Calculated properties

1. clean Si(001) 2×1, reaction AsH3(g) → AsH2* + H* (dissociative adsorption) at neighbouring atoms of two dimers in one row (bare Si and bare Si), surface supercell of 2.36 nm²: r2SCAN+rVV10 (remark: a state with two lone dangling bonds may have a lower, spin-polarized form) zero-point correction to the reaction energy (from the separated reactants to the product) 0.07 eV